Simulation summary

Crystal & System & Functional & Remark & ¹⁷O quadrupolar coupling constant C_Q [MHz] \\
\hline
InGaZnO4 in the amorphous state & O atom (bonded to 2 In, 1 Ga and 1 Zn; 3.03 Å from the defect) at interstitial H (charge -1; as a hydroxyl; nearest metals Ga at 2.2 Å, Zn at 2.3 Å, Ga at 2.7 Å, Ga at 2.7 Å and In at 3.0 Å) & LAK on r²SCAN geometries & such values missed their lab check; a learned potential made the glass; metals trap two of the electrons, and in HSE06 such forms are almost never as stable as charge +1 & 1.71 \\